Calculations on InSiS$_{3}$ (P$\bar{3}$1m) (temperature: 300, carriers: electrons, doping: 19) with AMSET in r2SCAN with spin-orbit coupling yield a mobility of electrons at 300 K by AMSET of 160 cm²/(V s), a Seebeck coefficient with 10¹⁹ electrons per cm³ at 300 K by AMSET of -133 μV/K and a peak power factor with electrons at 300 K by AMSET of 5.2 μW/(cm K²).

Calculations on NiAs-type MgTe (P63/mmc) (temperature: 300, carriers: electrons, doping: 19) with AMSET in r2SCAN with spin-orbit coupling yield a mobility of electrons at 300 K by AMSET of 101 cm²/(V s), a Seebeck coefficient with 10¹⁹ electrons per cm³ at 300 K by AMSET of -197 μV/K and a peak power factor with electrons at 300 K by AMSET of 15.7 μW/(cm K²).